the aqueous cleavage of the Si-N bond of SiF3-N(SiH3)2 (a cluster model of silicon nitride) by water, 1 further explicit water, in pure water, associative path | PBE0-D3(BJ)/SMD//B3LYP-D4 (remark: this method missed its lab check; ωB97M-V's Si-N barriers are far below those from measured etch rates) | Gibbs energy barrier at 25 °C (largest rise from the reactants or any minimum reached first) 60.4 kJ/mol | log10 of the Eyring rate per bond in s⁻¹ (25 °C, in pure water) 2.2
cubic ordered In0.25Al0.75P [No. 215], Au_i, chemically ordered alloy | G0W0 from r2SCAN + r2SCAN relaxation energies (remark: a lower state may be missing; spin-orbit coupling matters here, and is left out; less sure for a partly filled d or f shell; the host's gap may be too narrow; not converged with the cell's size; not checked against measurements) | transition level above valence band (+1/0) 1.95 eV | transition level above valence band (0/-1) 2.25 eV